1. fcc Rh(100) under a thin melt-quenched TiN layer, layer of 43 atoms per nm², mean of 2 samples, 116 Å² surface cell: r2SCAN + Boltzmann transport (remark: this method missed its lab check; a learned potential made the layer; so thin a layer can crystallize, which makes the result depend on the cell) fraction of drift momentum lost in surface scattering, 1 - p (0 if specular) 0.754, surface-scattering contribution to the resistivity–thickness product per surface, thick-film limit 5.02 μΩ cm nm
2. the gas-phase dissociative ionization e⁻ + SiBrI3 → SiI3 + Br⁺ + 2 e⁻: B2GP-PLYP-D3(BJ)//ωB97X-D3(BJ) (remark: not checked against measurements) reaction threshold energy from thermochemistry at 0 K 15.19 eV
3. clean (100) surface of TiN, bis(cyclopentadienyl)ruthenium adsorbed on a full inhibitor layer of trimethoxy(propyl)silane (bound by Si(nPr)(OMe)3 → SiC5H13O2* + CH3O*; 1.7 per nm²), less one molecule per cell,, slab cell with a surface area of 1.78 nm²: rev-vdW-DF2//r2SCAN+rVV10 (remark: not checked against measurements) adsorption energy for molecular (undissociated) adsorption, negative if favourable -0.75 eV
4. wurtzite aluminum nitride, arsenic incorporated on the aluminum sublattice, charge +2, atom: Al with 4 N at 1.86 to 1.97 Å, 3.2 Å from the defect: PBEsol ΔSCF on r2SCAN geometries (remark: such values missed their lab check, which had only other elements) Al 2p BE shift vs. pristine crystal 1.12 eV
5. amorphous SiO$_{2}$ with 4.1×10¹⁴ OH/cm², reaction OH* + iPrOH → OiPr* + H2O (iPrOH = isopropanol), slab cell with a surface area of 1.45 nm²: r2SCAN+rVV10 (remark: one patch of a glass that a learned potential made; the slab has a lower form) d$_{TS}$(Si–O) of the bond formed in the reaction 1.79 Å, H-O distance at the transition state (a bond that the reaction forms, shorter of two) 1.20 Å, H-O distance at the transition state (a bond that the reaction forms, longer of two) 1.28 Å, shorter of the two scissile oxygen–hydrogen bond distances at the transition state 1.16 Å, oxygen–hydrogen distance in the transition state for the longer of the two such bonds broken in the reaction 1.20 Å, d$_{TS}$(Si–O) of the bond cleaved in the reaction 1.81 Å
6. one F atom replacing one O atom in amorphous In-Ga-Zn oxide (In:Ga:Zn atomic ratio 5:1:3), O site, first shell in the undefected cell: 2 Zn at 1.90, 2.10 Å + 2 In at 2.11, 2.15 Å: HSE06 (remark: a learned potential made the glass; not checked against measurements; one site in one model) E$_{c}$ − ε(1+/1−) -1.39 eV
7. InGaZnO$_{4}$ quenched into the amorphous state at 3 K ps⁻¹, O atom (bonded to 1 In, 2 Ga and 1 Zn at 1.87 to 2.24 Å), no defects, quench #8: LAK on r2SCAN geometries (remark: such values missed their lab check; a learned potential made the glass) ¹⁷O C_Q -1.91 MHz
8. SiCl$_{2}$(a) → SiCl(a) + Cl(a) on the Mo(110) facet: harmonic transition-state theory on optB88-vdW//rev-vdW-DF2 (remark: the same calculation in rev-vdW-DF2 missed its lab check on barriers; further bonds break past the saddle) decadic logarithm of the forward rate coefficient in s⁻¹ at 200 °C 12.5, decadic logarithm of the forward rate coefficient in s⁻¹ at 300 °C 12.5, decadic logarithm of the forward rate coefficient in s⁻¹ at 400 °C 12.5, log10 k$_{b}$ (s⁻¹ per site, unit coverages) at 300 °C 1.3, log10 of the probability of reaction per surface impingement from the gas at 300 °C 0.0
9. the aqueous equilibrium [TaO(OH)3(H2O)2] + C3H6O3 ⇌ [Ta(C3H4O3)(OH)3(H2O)] + 2 H2O, ligand, in any protonation state: L-lactate: ωB97M-V/SMD//B3LYP-D4 with 12 explicit outer waters plus a DLPNO-CCSD(T) correction found without them (remark: not checked against measurements, and ωB97M-V/SMD's mean absolute error on binding constants is 1.8 log units) decadic logarithm of K$_{eq}$ at 25 °C 4.6
10. zinc-blende GaAs in F-43m, Gd on Ga's site, neutral: HSE06 (partly with r2SCAN force constants) + T-matrix and Boltzmann transport (remark: the same calculation in r2SCAN missed its lab check; from a small supercell, whose images affect the defect strongly) defect concentration n$_{d}$ that lowers κ$_{L}$ by 10% at 300 K 2.6e+18 cm⁻³, defect concentration n$_{d}$ that lowers κ$_{L}$ by 50% at 300 K 7e+19 cm⁻³
11. 3C-SiC in F-43m, Ir on Si's site, charge +1, no free-carrier scattering, 1e20 defects/cm³: r2SCAN + T-matrix and Boltzmann transport (remark: this method missed its lab check on dopants that give free carriers) average defect scattering rate of 2 THz phonons from mass contrast alone 3.7 ns⁻¹, average defect scattering rate of 3 THz phonons from mass contrast alone 48 ns⁻¹, average defect scattering rate of 4 THz phonons from mass contrast alone 740 ns⁻¹, average defect scattering rate of 6 THz phonons from mass contrast alone 130 ns⁻¹, average defect scattering rate of 8 THz phonons from mass contrast alone 65 ns⁻¹, average defect scattering rate of 12 THz phonons from mass contrast alone 63 ns⁻¹
12. reaction Ta(N(CH3)2)3(NH2)* → Ta(N(CH3)2)3(NH)* + H* on N-terminated ε-TaN(10-11): rev-vdW-DF2 (remark: this method missed its lab check) intrinsic activation energy of the surface step, from the adsorbed reactant 0.85 eV
13. asymmetric 21.8° grain boundary (1 -5 3)/(1 -17 5) (Σ21) in fcc Cu: LAK + Landauer transport (remark: the same calculation in r2SCAN missed its lab check) areal resistance 0.140 fΩ m², ⟨R⟩ for electrons impinging from the (1 $\bar{5}$ 3) grain 14.5 %, ⟨R⟩ for electrons impinging from the (1 $\bar{1}$7 5) grain 13.1 %, Landauer conductance per unit area 0.9875 ×10¹⁵ S/m²
14. gaseous TaClBr2, name: dibromochlorotantalum: ωB97M-V without VV10//ωB97X-D3(BJ) (remark: a ground state's spin is unsure) permanent electric dipole moment 0.87 D
15. dimolybdenum carbide (Mo$_{2}$C) in Pbcn, #60, tungsten incorporated on the molybdenum sublattice: r2SCAN (remark: not checked against measurements) dissolution energy of W with elemental bulk W and Mo as reference states 0.14 eV
16. polar orthorhombic (Pca21) HfO$_{2}$ with Ca on 3.12% of the cation sites and compensating vacancies on 1.56% of the O sites, (111) film with ε$_{xx}$ = ε$_{yy}$ = +2% in the film plane, one Hf$_{31}$CaO$_{63}$ SQS supercell, homogeneous reversal, former spacer layers carrying the polarization afterwards and former polar layers acting as spacers: r2SCAN (remark: not checked against measurements) energy of the switched state referenced to the as-built state, dopants staying on the same sites 9.8 meV per formula unit, c-axis spontaneous polarization, half the polarization change on switching 43.4 μC/cm2